Computed values

Compound  Space group  System  Method  Remark  Result
PbIn2SnO6  R-3  at 6 GPa  DFT (LDA)  doubtful  hole effective mass (harmonic mean over directions) 1.498 m₀
SnGe3Si6  #44  -  hybrid DFT (HSE06)  -  ΔE_f 0.05 eV per atom
CdAs2 (cadmium diarsenide)  #98  -  DFT (r2SCAN)  -  volume 25.4 A^3/atom
HfZrTi2Cr2Ru2  #115  -  rVV10  -  net magnetic moment μ 0.33 μB/atom
Pt5Al  #65  -  EAM (force field)  -  volume 15.0 A^3/atom
Sr2SeTe  P4/nmm  -  DD-r2SCANH  -  calculated minimum vertical band gap 3.160 eV
VMo3B4  #36  Cmc21 ordering, 50% unlike pairs  optB88-vdW  -  density of states N(E) averaged over approximately E_F ± 0.4 eV 0.538 states/eV per atom
CsAlAsH  #156  (0001) in-plane biaxial strain of +2.4%, no out-of-plane cell relaxation  GW (G₀W₀@PBE)  -  calculated minimum vertical band gap 2.355 eV
MgMnTeO6  #149  -  DFT (r2SCAN)  not the ground state  ΔE_f -1.92 eV per atom
TiRh2Al  #225  -  r2SCAN+SOC  -  density of states N(E) averaged over approximately E_F ± 0.2 eV 0.754 states/eV per atom
Hf2Ti4NiSb  #6  (100) biaxial strain, ε = +0.8%  DFT (r2SCAN)  -  density of states N(E) averaged over approximately E_F ± 0.2 eV 0.926 states/eV per atom; E(ε) − E(0) 1.769 meV atom⁻¹; mean in-plane stress σ_∥ (positive = tensile) 1.918 GPa
CrRu2MgZn  #59  (100) biaxial strain, ε = +0.75%  DFT (PBEsol)  -  density of states N(E) averaged over approximately E_F ± 0.4 eV 0.792 states/eV per atom; E(ε) − E(0) 1.156 meV atom⁻¹; mean in-plane stress σ_∥ (positive = tensile) 1.600 GPa